First-principles data

According to rev-vdW-DF2//r2SCAN+rVV10, the reaction NMe2* → MeN=CH2* + H* (ligand's decomposition on a metal; following HNMe2 → NMe2* + H) on uncovered Mo(110) surface (1.12 nm² cell) (remark: not checked against measurements) has a ΔrE of -0.41 eV and a reaction energy to the product at the most stable site found of -0.81 eV. At the RPBE//rev-vdW-DF2 level, Al–Br bond cleavage in Al(CH3CH(CH2)CH3)2Br* to give Al(CH3CH(CH2)CH3)2* and Br* on the Al-terminated (110) surface of Al3Ti (remark: this method puts whole depositions too far uphill) shows a ΔE_rxn (species adsorbed separately) of -0.26 eV. At the optB88-vdW//rev-vdW-DF2 level, the surface reaction CH3NH2(a) → CH3NH(a) + H(a) on the Si termination of HfSi(210) (unit cell axes b < c < a) (remark: not checked against measurements) shows a ΔE_rxn (species adsorbed separately) of 0.39 eV. According to RPBE//rev-vdW-DF2, the reaction Al(acac)(CH3)* → Al(CH3)* + acac* on Rh(111) (acac: acetylacetonate) (remark: this method puts whole depositions too far uphill) has a ΔE_rxn (species adsorbed separately) of 0.87 eV. At the r2SCAN+rVV10//rev-vdW-DF2 level, CH3C(CH3)CH3(ads) → CH3C(CH2)CH3(ads) + H(ads) on Si-terminated tetragonal WSi2(112) (remark: not checked against measurements) shows a ΔE_rxn (species adsorbed separately) of 0.17 eV. According to r2SCAN+rVV10, the reaction SiH2(g) → SiH2* (addition to dangling bonds; the Si atom bridges the two sites) at two neighbouring rebonded atoms at a step's foot (bare Si and bare Si) on stepped Si(001)-(2×1) with rebonded SB steps, H-terminated except at the reaction site (4.73 nm² cell) (remark: not checked against measurements; a structure isn't fully relaxed) has a product energy referenced to the separated reactants of -4.07 eV. At the RPBE//rev-vdW-DF2 level, C2H4* → CH2CH* + H* on Ir(111) (remark: not checked against measurements) shows a ΔE_rxn (species adsorbed separately) of -0.06 eV. At the r2SCAN+rVV10 level, the reaction P=O + HF → P(F)-OH of one molecule with one P=O bond in BPSG dielectric containing three boron and two phosphorus atoms per 14 silicon atoms (represented by Si28B6P4O75) (lowest found in a search over such bonds) (remark: this method missed its lab check on reaction energies; the glass is a bond-switching model) shows an energy of reaction from the separated gas molecule and glass, negative when energetically favored of -0.61 eV. According to r2SCAN+rVV10//rev-vdW-DF2, the reaction RhCp(CO)2* → RhCp(CO)* + CO* on Si-terminated MnP-type RhSi(011) (axes b < a < c) (remark: this method puts whole depositions too far uphill) has a ΔE_rxn (species adsorbed separately) of -0.69 eV. At the optB88-vdW//r2SCAN+rVV10 level, the reaction C11H19O2* + H* → Hthd at a full inhibitor layer of 2,2,6,6-tetramethyl-3,5-heptanedione (enol) (bound by Hthd + OH* → C11H19O2* + H2O; 1.8 per nm²) on amorphous Al2O3 with 7.2 OH per nm² (1.11 nm² cell) (remark: r2SCAN+rVV10 missed its lab check on layers' densities and losses; one patch of a glass that a learned potential made; the slab has a lower form) shows a reaction energy with products adsorbed of 1.31 eV, a reaction energy to the separated products of 3.20 eV and a product desorption energy of 1.90 eV. According to ωB97M-V//r2SCAN+rVV10, the reaction O-H* + Ru(tmm)(CO)3 → O-Ru(CO)3(tmm·H)* (Ru(tmm)(CO)3 = tricarbonyl(trimethylenemethane)ruthenium) at a full inhibitor layer of acetylacetone (enol) (bound by Hacac + OH* → C5H7O2* + H2O; 3.3 per nm²) on amorphous HfO2 surface with an OH density of 6.7 nm⁻² (1.19 nm² cell) (remark: not checked against measurements; a surface atom is drawn up, over an unknown barrier; one patch of a glass that a learned potential made) has an E(adsorbed products) − E(separated reactants) of 2.21 eV. According to rev-vdW-DF2 on r2SCAN+rVV10 geometries, the reaction C=C + H2O → C(OH)-CH of one molecule with one C=C bond in hydrogenated amorphous carbon (a-C:H) with 36% H (modelled as C96H54) (at one 1.34 Å bond picked as typical, with the attacked C bonded to 1 H and 2 C, and the double bond's other C to 1 H and 2 C at angles of 119° and 121° to the bond) (remark: the same calculation in r2SCAN+rVV10 missed its lab check on reaction energies; the glass is a bond-switching model) has an energy of reaction from the separated gas molecule and glass, negative when energetically favored of 0.45 eV. At the optB88-vdW//r2SCAN+rVV10 level, the reaction PhPO3H2 → C6H6O3P* + H* (by O-H scission; PhPO3H2 = phenylphosphonic acid) on bare Cu(111) slab (0.88 nm² cell) (remark: not checked against measurements) shows an E(adsorbed products) − E(separated reactants) of -1.52 eV. At the RPBE//rev-vdW-DF2 level, the reaction AlH2(acac)* → AlH(acac)* + H* on Al/Co-terminated CoAl(110) (acac: acetylacetonate) (remark: this method puts whole depositions too far uphill) shows a ΔE_rxn (species adsorbed separately) of -0.11 eV. According to optB88-vdW//r2SCAN+rVV10, the reaction O-H* + Ta(NMe2)5 → O-Ta(NMe2)4* + HNMe2 (Ta(NMe2)5 = pentakis(dimethylamido)tantalum) at a full inhibitor layer of acetic acid (bound by AcOH + OH* → C2H3O2* + H2O; 3.4 per nm²), less one molecule per cell, on amorphous SiO2 surface with an OH density of 4.1 nm⁻² (1.45 nm² cell) (remark: not checked against measurements; one patch of a glass that a learned potential made; the slab has a lower form) has an E(adsorbed products) − E(separated reactants) of -0.91 eV and a ΔE_rxn (separated reactants → separated products) of -1.56 eV. At the RPBE//r2SCAN+rVV10 level, the reaction C2H5S* → C2H5* + S* at a full inhibitor layer of ethanethiol (bound by EtSH → C2H5S* + ½ H2; 6.1 per nm²) on bare W(110) slab (1.48 nm² cell) (remark: r2SCAN+rVV10 missed its lab check on layers' densities and losses; other bonds change too; the products may lie far above their lowest places) shows a reaction energy with products adsorbed of 0.14 eV. At the optB88-vdW//rev-vdW-DF2 level, the reaction cyclo[C(CHC)CCCHCH]* → CCHCHC(C)CHC* on Ru(0001) (remark: not checked against measurements) shows a ΔE_rxn (species adsorbed separately) of -0.82 eV. At the rev-vdW-DF2 level, the reaction Ta(NH)I2* → Ta(NH)I* + I* on N-terminated ε-TaN(10-11) (remark: this method puts whole depositions too far uphill) shows a ΔE_rxn (species adsorbed separately) of -0.10 eV. According to rev-vdW-DF2, the reaction Mo(CH3C(CH2)(CH3)N)((CH3)3CN)(N(CH3)2)2* → Mo((CH3)3CN)(N(CH3)2)2* + CH3C(CH2)(CH3)N* on Si-terminated Mo3Si(110) (remark: this method puts whole depositions too far uphill) has a ΔE_rxn (species adsorbed separately) of -0.39 eV. At the RPBE//rev-vdW-DF2 level, the reaction SiH3N(C(CH3)(NCH3))(CH3)* → SiH2N(C(CH3)(NCH3))(CH3)* + H* on Ni/Si-terminated NiSi(111) (remark: not checked against measurements) shows a ΔE_rxn (species adsorbed separately) of -0.82 eV. At the optB88-vdW//r2SCAN+rVV10 level, the reaction pyridine → C5H4N* + H* (by C-H scission) on wurtzite CoO(0001) with 5.7 bridging OH per nm² (a model of cobalt's native oxide) (1.40 nm² cell) (remark: not checked against measurements; other bonds change too; this method nearly closes the oxide's gap) shows an E(adsorbed products) − E(separated reactants) of -0.92 eV. At the r2SCAN+rVV10//rev-vdW-DF2 level, loss of one H atom from adsorbed CH2CCHCCH2 to the surface, forming CH2CCHCCH* and H*, on Al-terminated RuAl(100) (remark: not checked against measurements) shows a ΔE_rxn (species adsorbed separately) of 0.09 eV. According to RPBE//rev-vdW-DF2, the reaction CH3C(C)(CH2)NH2* → CH3C(C)NH2* + CH2* on Co(0001) (remark: not checked against measurements) has a ΔE_rxn (species adsorbed separately) of -0.13 eV. According to rev-vdW-DF2, the reaction Al(C2H5)2(EtCp)* → Al(C2H5)(EtCp)* + C2H5* on Al/Ni-terminated NiAl(110) (remark: this method puts whole depositions too far uphill; a bond is so stretched that an adsorbate may be little more than its pieces) has a ΔE_rxn (species adsorbed separately) of 0.08 eV. According to optB88-vdW//rev-vdW-DF2, CH3N* dissociation to CH3* + N* on the Ti5Si3(0001) surface exposing both Si and Ti (remark: not checked against measurements; the program warned about an electronic state) has a ΔE_rxn (species adsorbed separately) of -1.31 eV. According to r2SCAN+rVV10, the reaction O-H* + MoO2Br2 → O-MoOBr2(OH)* on β-Si3N4(0001) with 6.0 × 10¹⁴ cm⁻² OH and 6.0 × 10¹⁴ cm⁻² NH (1.50 nm² cell) (remark: not checked against measurements; the slab has a lower form) has an E(adsorbed products) − E(separated reactants) of -0.55 eV. At the RPBE//rev-vdW-DF2 level, CH3C(CH2)N* dissociation to CH3C(CH)N* + H* on the CoSi(100) surface exposing both Co and Si (remark: not checked against measurements) shows a ΔE_rxn (species adsorbed separately) of 0.31 eV. According to r2SCAN+rVV10//rev-vdW-DF2, loss of a C atom from COH* to the Si-terminated NiSi2(111) surface, leaving OH* + C* (remark: not checked against measurements) has a ΔE_rxn (species adsorbed separately) of -0.81 eV. At the optB88-vdW//rev-vdW-DF2 level, the reaction BC* → B* + C* on Al-terminated γ-TiAl(110) (remark: not checked against measurements) shows a ΔE_rxn (species adsorbed separately) of 0.51 eV. According to optB88-vdW//r2SCAN+rVV10, the reaction O-H* + MoO2Cl2 → O-MoO2Cl* + HCl at a full inhibitor layer of aniline (bound by aniline + OH* → C6H6N* + H2O; 2.7 per nm²) on amorphous MoO3, OH coverage 4.1 nm⁻² (native MoOx model) (1.46 nm² cell) (remark: not checked against measurements; one patch of a glass that a learned potential made) has an E(adsorbed products) − E(separated reactants) of -0.69 eV and a ΔE_rxn (separated reactants → separated products) of -0.19 eV. According to RPBE//rev-vdW-DF2, the reaction CH2CHCH* → CH2CCH* + H* on Al/Rh-terminated RhAl(110) (remark: not checked against measurements) has a ΔE_rxn (species adsorbed separately) of -0.35 eV. According to rev-vdW-DF2, the reaction C2* → 2 C* on Si-terminated C54-TiSi2(111) (remark: not checked against measurements; the surface itself rearranges) has a ΔE_rxn (species adsorbed separately) of -0.51 eV.